Computed values

amorphous Co83Zr10Ta7 | r2SCAN (remark: a learned potential made the glass; some cells are partly ordered) | density: 9.42 g/cm³
amorphous La40Ta35Al25 oxide | r2SCAN+rVV10 (remark: a learned potential made the glass; this method failed its lab check; its conductivities tend to be low) | Allen-Feldman thermal conductivity (600 K): 0.845 W/(m K)
non-crystalline (ZnO)0.674(MgO)0.218(Ga2O3)0.036(WO3)0.073 | r2SCAN+rVV10 (remark: a learned potential made the glass; this method failed its lab check; its conductivities tend to be low) | Allen-Feldman thermal conductivity at 300 K: 0.761 W/(m K) | thermal diffusivity at 300 K: 0.283 mm²/s
non-crystalline Ge23Sb11Se53S13 (at.%) | r2SCAN (remark: a learned potential made the glass) | static dielectric constant: 9.398
non-crystalline Ge38Sb25Se37 (at.%) | r2SCAN+rVV10 (remark: a learned potential made the glass; its conductivities tend to be high) | Cahill-Pohl minimum thermal conductivity at 300 K: 0.36 W/(m K) | Cahill-Pohl minimum thermal conductivity at high temperature: 0.37 W/(m K) | longitudinal speed of sound: 2.86 km/s | transverse speed of sound: 1.60 km/s
amorphous Ge34As29Se37 | r2SCAN (remark: a learned potential made the glass) | static dielectric constant: 17.113
non-crystalline (SnO2)0.497(ZnO)0.32(Al2O3)0.148(Ga2O3)0.036 | r2SCAN+rVV10 (remark: a learned potential made the glass) | density: 5.548 g/cm³ | Young's modulus: 121.251 GPa | mean coordination of the cations: 5.069 | mean bond length: 1.979 Å | formation energy: -2.084 eV/atom
non-crystalline O66.67Zr16.67Si16.67, hydrogen at the oxygen position | HSE06 (remark: this method missed its lab check; a learned potential made the glass; only 3 of 6 sites gave a value) | standard deviation over sites of the vertical level above valence band (charge 0 to +1): 0.82 eV | standard deviation over sites of the vertical level above valence band (charge -1 to 0): 0.45 eV